{"compound": "monoclinic Pd5S2Se4Tl2", "space_group": "C2/m, monoclinic", "method": "DFT (r2SCAN)", "density [g/cm³]": 8.08, "energy above competing phases [meV/atom]": 60, "cohesive energy [eV/atom]": 3.52, "states at Fermi level [per eV per atom]": 0.17}
{"compound": "trigonal BaHgNa2Sb2", "space_group": "P3m1, trigonal", "method": "DFT (r2SCAN)", "density [g/cm³]": 5.78, "energy above competing phases [meV/atom]": -7, "cohesive energy [eV/atom]": 2.34, "states at Fermi level [per eV per atom]": 0.03}